Crystal & Space group & System & Method & Remark & Result \\
\hline
CoPt2Ni3Si6 & P4mm & (001) biaxial strain, ε = +1% & LDA (VWN) & - & density of states within about 0.4 eV of the Fermi energy 0.290 states/eV per atom \\
δ-MoN & P6_3mc & under +4.5% shear between [0001] and [1-100] & DFT (LDA) & doubtful: the cells may differ in a second way, such as a distortion that only some of them made, so their differences needn't come from the stated change & density of states within about 0.4 eV of the Fermi energy 0.411 states/eV per atom \\
Ir2CoAl3 & C2/m & +1.2% [010] uniaxial strain & DFT (PBEsol) & doubtful & density of states within about 0.4 eV of the Fermi energy 0.339 states/eV per atom; spin polarisation of the electronic states near the Fermi level 8.64 % \\
TaNbCN & Cm & Cm ordering, 62% unlike pairs & PW91 & - & density of states within about 0.4 eV of the Fermi energy 0.501 states/eV per atom \\
Mo2Ta2S7Se & P3m1 & - & r2SCAN+rVV10 & - & density of states within about 0.4 eV of the Fermi energy 0.318 states/eV per atom \\
Ta3S4 & P6_3/m & - & DFT (r2SCAN) & doubtful & density of states within about 0.4 eV of the Fermi energy 0.331 states/eV per atom \\
Fe3CoPt3Ni5 & Pmm2 & - & DFT (r2SCAN) & - & density of states within about 0.4 eV of the Fermi energy 0.556 states/eV per atom; spin polarisation of the electronic states near the Fermi level -48.32 %; largest on-site spin moment 3.323 μ_B \\
NbMoSe2S2 & P-6m2 & - & DFT (LDA) & - & density of states within about 0.4 eV of the Fermi energy 0.398 states/eV per atom; energy per atom referenced to the P3m1-ordered phase with 40% unlike pairs 4.141 meV atom⁻¹ \\
TiMn2 Laves phase & - & (0001) biaxial strain, ε = -2.25% & rSCAN & - & density of states within about 0.4 eV of the Fermi energy 1.155 states/eV per atom \\
Mg14SnSb & Amm2 & -2.4% biaxial strain in the (001) plane & AM05 & - & density of states within about 0.4 eV of the Fermi energy 0.424 states/eV per atom \\
NbSi6C7 & R3m & on the lattice of GeSi6C7 & r2SCAN+rVV10 & - & density of states within about 0.4 eV of the Fermi energy 0.152 states/eV per atom \\
Hf3NbO8 & Amm2 & - & DFT (PBEsol) & - & density of states within about 0.4 eV of the Fermi energy 0.308 states/eV per atom \\
HfRuV2S8 & P2/m & - & DFT (PBE) & - & density of states within about 0.4 eV of the Fermi energy 0.627 states/eV per atom \\
CoNiAl2 & Imm2 & - & DFT (PBEsol) & - & density of states within about 0.4 eV of the Fermi energy 0.583 states/eV per atom; spin polarisation of the electronic states near the Fermi level -0.63 %; largest on-site spin moment 0.349 μ_B \\
TaNbW2S4Se4 & P-6m2 & (0001) biaxial strain, ε = -0.8% & PBE+D3(BJ) & - & density of states within about 0.4 eV of the Fermi energy 0.397 states/eV per atom; total energy per atom referenced to zero strain 2.039 meV atom⁻¹; mean in-plane normal stress in the tension-positive convention -2.025 GPa \\
TiZr2Ta5Si4 & Cmm2 & -1% [010] uniaxial strain & rSCAN & - & density of states within about 0.4 eV of the Fermi energy 0.555 states/eV per atom \\
TiHf2NbO8 & Pmmm & (100) biaxial strain, ε = +1.2% & SCAN & doubtful & density of states within about 0.4 eV of the Fermi energy 0.221 states/eV per atom; spin polarisation of the electronic states near the Fermi level 35.39 % \\
PbVCSn & P3m1 & - & DFT (LDA) & - & density of states within about 0.4 eV of the Fermi energy 0.661 states/eV per atom \\
ordered Sn3.5Ge1.5C & P3m1 & - & TPSS & - & density of states within about 0.4 eV of the Fermi energy 0.280 states/eV per atom \\
FeNiO2 & C2/m & - & revPBE & doubtful & density of states within about 0.4 eV of the Fermi energy 0.753 states/eV per atom \\
TaMo3S7Te & Cm & -1.5% biaxial strain in the (100) plane & PBE+D3(BJ) & doubtful & density of states within about 0.4 eV of the Fermi energy 0.278 states/eV per atom \\
Zr6TiN7 & R-3m & - & DFT (PBE) & - & density of states within about 0.4 eV of the Fermi energy 0.332 states/eV per atom \\
InB2As3 & P-6m2 & P = 1 GPa & PBE+D3(BJ) & - & density of states within about 0.4 eV of the Fermi energy 0.295 states/eV per atom \\
Fe3Se4 & C2/m & spin-restricted & DFT (PBE) & - & density of states within about 0.4 eV of the Fermi energy 0.904 states/eV per atom \\